Computed values

Task: estimate the r²SCAN-D4//PBE0-D3(BJ) result for the gas-phase reaction Ti(NHMe)(NMe2)3 → Ti(NMe2)3 + NHMe (remark: not checked against measurements).
Answer: ΔH_diss(298 K) of the bond 343.9 kJ mol⁻¹

Q: What does ωB97M-V with measured sublimation enthalpies and rev-vdW-DF2's formation energy of the solid give for the reaction MoO2Cl2(g) + 5 SiH2I2(g) → MoSi2(s) + SiCl2(g) + 2 SiO(g) + 5 H2(g) + 10 I(g) (remark: this method missed its lab check)?
A: The ΔHr at 298 K is 16.28 eV.

Q: What does r2SCAN give for a Zn atom (bonded to 4 O; 3.26 Å from the defect) at an O vacancy (charge 0; the missing O was bonded to 1 In and 2 Ga; nearest metals In at 1.5 Å, Ga at 1.7 Å, Ga at 2.8 Å, Zn at 3.2 Å and Zn at 3.3 Å) in amorphous phase of In-Ga-Zn-O with 2:1:1 cation stoichiometry (remark: not checked against measurements; a learned potential made the glass; with the core hole its sign may differ)?
A: The initial-state Zn 1s core-level shift (CLS) from the mean Zn binding energy in the defect-free film is 0.08 eV and the Zn 1s binding energy shift in the initial-state approximation, relative to the same atom without the defect is 0.00 eV.

Task: estimate the r2SCAN result for an O atom (bonded to 2 In, 1 Ga and 1 Zn; 2.83 Å from the defect) at interstitial H (charge -1; as H on metal; nearest metals In at 1.9 Å, In at 1.9 Å, Ga at 2.8 Å, Ga at 2.8 Å and Zn at 3.2 Å) in non-crystalline InGaZnO4 (remark: such values missed their lab check; a learned potential made the glass; usually not the lowest form at this charge; includes a lasting rearrangement of the glass).
Answer: nuclear quadrupole coupling constant C_Q of ¹⁷O 3.40 MHz and EFG asymmetry parameter η 0.53

Q: What does RPBE//rev-vdW-DF2 give for the reaction Rh(MeCp)* + H* → Rh* + MeCpH* on Rh(111) (MeCpH: 1-methylcyclopentadiene) (remark: this method puts whole depositions too far uphill)?
A: The reaction energy with each species adsorbed separately is 1.34 eV.

Q: What does rev-vdW-DF2 give for the band of the rock of CH3 bonded to N (mixed with the antisymmetric N-C stretch of CH3 bonded to N; the 3rd highest in wavenumber of 4 such; 2 modes per cell) at the reacting site after the step Hf(NMe2)4 → Hf(NMe2)3* + NMe2* on clean Ru(0001) surface (1.0 nm² per periodic cell) (remark: such values missed their lab check in r2SCAN+rVV10; the product may have lower forms)?
A: The intensity-weighted mean harmonic frequency is 1006 cm⁻¹.

Q: What does transition-state theory on optB88-vdW//r²SCAN+rVV10 give for (cyclopentadienyl)tris(dimethylamido)hafnium adsorbed on a full inhibitor layer of pyrrole (bound by pyrrole + OH* → C4H4N* + H2O; 3.3 per nm²) on a-HfO2 with an OH site density of 6.7 sites/nm² (1.19 nm² periodic slab, gas held at 10 Pa) (remark: not checked against measurements; one patch of a glass that a learned potential made; with estimated vibrations)?
A: The log10 θeq of the intact molecule at 250 °C, neglecting reactions is -3.9.

Q: What does r²SCAN+rVV10 give for Pca2₁ ZrO2 with 6.25% Y on cation sites, compensated by vacancies on 1.56% of O sites ((111) layer strained biaxially by -3%, random alloy modelled by a single Zr30Y2O63 SQS, no domain walls, long axis as 1 and polarization direction as 3, fluorite taken as the nonpolar reference) (remark: not checked against measurements)?
A: The piezoelectric coefficient e33 is -2.88 C/m2, the piezoelectric coefficient e31 is -0.29 C/m2, the piezoelectric coefficient e32 is -2.53 C/m2, the piezoelectric coefficient e15 is 0.05 C/m2 and the piezoelectric coefficient e24 is 0.92 C/m2.

Task: estimate the CCSD(T)//ωB97X-D3(BJ) result for the homogeneous gas reaction in which SiCl(CH3)3 and Si2H6 swap ligands to yield SiHCl(CH3)2 and CH3SiH2SiH3 (remark: not checked against measurements).
Answer: enthalpy of reaction at 298 K 13.4 kJ mol⁻¹

Q: What does transition-state theory on HSE06-D3(BJ)//r²SCAN+rVV10 give for the reaction [C5H9O2]* + Ru(EtCp)2 → EtCp* + [C5H9O2]Ru(EtCp) (Ru(EtCp)2 = bis(ethylcyclopentadienyl)ruthenium) at a full inhibitor layer of pivalic acid (bound by tBuCOOH + OH* → C5H9O2* + H2O; 0.7 per nm²) on methylated amorphous SiO2 as a model for SiOCH, with 2.8 Si–CH3 nm⁻² and 1.4 OH nm⁻² (1.45 nm² periodic slab, gas held at 10 Pa) (remark: not checked against measurements; a higher saddle may lie on the way; from a constrained structure, not a true saddle; one patch of a glass that a learned potential made; the slab may have a lower form; with estimated vibrations)?
A: The log10 of the forward rate constant from the adsorbed state (s⁻¹) at 250 °C is -30.4.

Task: estimate the HSE06 result for an Al atom (bonded to 5 O at 1.78 to 2.00 Å; 3.6 Å into the amorphous Al2O3 from the interface at the N face (000-1) of GaN) in a stack of Al2O3 film on the GaN(0001) substrate (remark: one small model of the interface; the glass has partly ordered).
Answer: ground-state IAO charge of Al 1.31 e

Q: What does r2SCAN give for the S(Si)–N(i) center in Si-I (charge +1, Cs symmetry, local vibrational mode: the 2nd highest of 3)?
A: The KE(defect N)/KE(mode) is 0.61, the fractional contribution to the mode kinetic energy from a Si neighbour 1.73 Å away from the N of the defect is 0.29, the fractional contribution to the mode kinetic energy from a Si neighbour 1.71 Å away from the N of the defect is 0.05, the fractional contribution to the mode kinetic energy from a Si neighbour 1.76 Å away from the N of the defect is 0.03 and the angle between ⟨111⟩ and the displacement of the defect N atom is 26 °.

Q: What does r²SCAN+rVV10 give for Yb-doped layered hexagonal AlN (33.3% of cation sites, layers held flat) (0 GPa, Al32Yb16N48 quasirandom supercell, single configuration)?
A: The Al effective coordination number is 4.2, the average bond distance of Al to its bonded neighbors is 1.973 Å, the Yb effective coordination number is 4.7, the average bond distance of Yb to its bonded neighbors is 2.207 Å, the N effective coordination number is 4.1 and the average bond distance of N to its bonded neighbors is 2.028 Å.

Q: What does ωB97M-V//ωB97X-D3(BJ) give for gaseous ZrCl4(NCMe) (name: (acetonitrile)tetrachlorozirconium)?
A: The energy change of the cation on relaxation from the neutral geometry is -1.15 eV and the energy change of the anion on relaxation from the neutral geometry (anion consists of weakly bound fragments) is -0.61 eV.

Task: estimate the r²SCAN+rVV10//rev-vdW-DF2 result for Mo3P in I-42m (remark: not checked against measurements).
Answer: ΔfH at T = 298 K, harmonic, referenced to Mo(s) + black P -0.371 eV atom⁻¹

Q: What does r2SCAN give for chlorine-doped SnO2 (P42/mnm) with [Cl_O] = 5.7×10²⁰ cm⁻³ (1.04% of that sublattice) (periodic array of neutral dopants, at the undoped r2SCAN lattice, site symmetry mm2) (remark: the same calculation in HSE06 missed its lab check; another form is close in energy, and other methods may prefer it)?
A: The relative change in optical effective mass due to spin-orbit coupling for the undoped host with rigid bands at the same electron density is 0.0 %.

Q: What does PBEsol give for the band of the symmetric N-H stretch of weakly hydrogen-bonded NH2 bonded to Al (6 modes per cell) on AlN(0001) with three NH2 and one NH3 per four surface Al atoms (one adsorbate on each) (1.0 nm² per periodic cell) (remark: the slab has an unscreened polarization field)?
A: The average length of the stretching bonds is 1.025 Å.

Q: What does r²SCAN on r²SCAN+rVV10 geometries give for C2/m β-Ga2O3 as a free-standing (100) film of 6 cation layers (indices based on a 12.2 × 3.0 × 5.8 Å unit cell, 2×1 supercell, coverage of 4 H2O per 35 Å² on each side) (remark: not checked against measurements; some molecules are loosely bound and turn easily; sensitive to the arrangement of H)?
A: The magnitude of the vacuum-level step across the film is 0.01 eV.

Q: What does optB88-vdW//rev-vdW-DF2 give for the reaction Ir(CH2CHCH2)(CO)3* + O* → Ir(CH2CHCH2)(CO)2* + CO2* on Ir(111) (remark: this method puts whole depositions too far uphill; a bond is so stretched that an adsorbate may be little more than its pieces; a ligand is bound by another atom than usual)?
A: The reaction energy with each species adsorbed separately is -0.06 eV.

Q: What does ωB97X-D3(BJ) give for the transition state of the gas-phase reaction Ru(C2H5)Cp(CO)2 + cyclo[NHSiH2NHSiH2] → Ru(cyclo[NSiH2NHSiH2])Cp(CO)2 + C2H6 (singlet path; second reactant: a molecular model of a silazane ring of two Si; surface modeled: silicon nitride)?
A: The r(H–C) for the bond being formed is 1.34 Å and the Mayer bond order of the forming H-C bond is 0.48.

Task: estimate the r²SCAN+rVV10 result for a surface Ti atom (bonded to 3 N and 3 F; 1.3 Å below the surface's top heavy atom; one of 12 alike) of TiN(111), with a full layer of F in the places of the next N (remark: an idealized termination).
Answer: Ti–N bond length 2.04 Å and Ti–F bond length 2.13 Å

Q: What does r²SCAN+rVV10 give for Pb-substituted Ruddlesden-Popper Sr3Ti2O7 (2 Pb on Sr sites per 2 f.u.) (lowest arrangement found, stress-free, space group P-1, the ideal Ruddlesden-Popper cell's axes a ≤ b) (remark: this method missed its lab check)?
A: The soft TO mode frequency for E ∥ a is 117 cm⁻¹, the wavenumber of the soft transverse optical phonon polarised along b is 147 cm⁻¹, the soft phonon frequency for polarization along c is 72 cm⁻¹, the relative weight of the soft mode in the phonon part of the permittivity (E ∥ a) is 0.63, the b-axis soft-mode contribution normalized to the b-axis ionic dielectric constant is 0.41 and the proportion of the ionic dielectric response along c arising from the soft phonon is 0.25.

Task: estimate the B2GP-PLYP-D3(BJ)//ωB97X-D3(BJ) result for gaseous FeCpCl (name: chloro(cyclopentadienyl)iron) (remark: not checked against measurements).
Answer: vertical ionization potential 8.44 eV, vertical electron affinity EA_v 1.27 eV, EA_ad 1.29 eV and anion VDE 1.30 eV

Task: estimate the optB88-vdW//rev-vdW-DF2 result for Al(CH3CH(CH2)CH3)F* → Al(CH3CH(CH2)CH3)* + F* on Al-terminated RuAl(100) (remark: the same calculation in rev-vdW-DF2 missed its lab check).
Answer: transition-state energy relative to the adsorbed reactant 0.82 eV

Task: estimate the rev-vdW-DF2 result for atomic Cu adsorbed on Al-terminated θ-CuAl2(001) precovered with 10.9 Al per nm² (slab cell with a surface area of 1.46 nm²).
Answer: net charge of the adsorbed species by Bader analysis -1.47 e, work-function difference between the surface with and without the adsorbate -0.04 eV and wavenumber of the stiffest harmonic adsorbate mode 167 cm⁻¹

Q: What does rev-vdW-DF2 give for BBr3* on Mo(111) (remark: some starts fell apart, so it may be short-lived)?
A: The change in zero-point energy upon adsorption is -0.03 eV, the net charge of the adsorbed species by Bader analysis is -0.97 e, the work function change upon adsorption at one adsorbate per 1.2 nm² is 0.08 eV and the wavenumber of the stiffest harmonic adsorbate mode is 450 cm⁻¹.

Q: What does r²SCAN+rVV10 give for the reaction HfCp(NMe2)3 → C11H22HfN3* + H* (by C-H scission; HfCp(NMe2)3 = (cyclopentadienyl)tris(dimethylamido)hafnium) at a full inhibitor layer of pivalic acid (bound by tBuCOOH → C5H9O2* + ½ H2; 3.4 per nm²) on clean Cu(111) surface (in-plane cell area 1.48 nm²) (remark: an unconfirmed saddle; the inhibitors move aside, over an unknown barrier)?
A: The net Bader charge of the reacting Cu atom at the TS is 0.04 e, the net Bader charge of the reacting C atom at the TS is 0.60 e and the net Bader charge of the reacting H atom at the TS is -0.22 e.

Q: What does RPBE//r²SCAN+rVV10 give for the etch step *PH + HF(g) → F (on 2 In) + *PH-H (HF splitting its H-F bond) on InP(100)-(2×2), ending in P dimers with one H each (1.39 nm² cell) (remark: not checked against measurements)?
A: The adsorption energy of the reactant in the initial state, negative when bound is -0.15 eV and the energy change from the separated reactants to the product is -0.26 eV.

Task: estimate the PBEsol on r²SCAN geometries result for one additional Ru atom in an H-free amorphous SiOC network with 9% C (lowest-energy site per supercell, averaged over supercells) (remark: not checked against measurements; the glass is a bond-switching model; this method may prefer other sites; inside a band).
Answer: (3+/2+) thermodynamic transition level above the valence band edge -0.23 eV

Q: What does r²SCAN+rVV10 give for a shorted capacitor of wurtzite AlN (0001) between Ni-ended NiAl(001) electrodes (8 cation planes thick, CsCl-type NiAl strained to fit the film, abrupt single-domain model, planes counted from the interface that the polarization points away from) (remark: not checked against measurements; the electrode is strained by up to 6.0%)?
A: The average cation charge from Bader analysis in cation layer 7 is 2.39 e and the average cation charge from Bader analysis in cation layer 8 is 2.25 e.

Task: estimate the r2SCAN result for Va(Au) in AuAl2 in Fm-3m (remark: not checked against measurements).
Answer: volume of migration 5.4 Å³, ν0 (Vineyard) 5.1 THz and magnitude of the imaginary frequency at the saddle point 2.5 THz

Task: estimate the rev-vdW-DF2 result for SiCl2 on Si-terminated TiSi(210) (b < c < a setting) (remark: this method missed its lab check on binding energies).
Answer: free energy of adsorption with harmonic vibrational contributions at 200 °C and 10 Pa -1.16 eV, free energy of adsorption with harmonic vibrational contributions at 300 °C and 10 Pa -0.90 eV and free energy of adsorption with harmonic vibrational contributions at 400 °C and 10 Pa -0.64 eV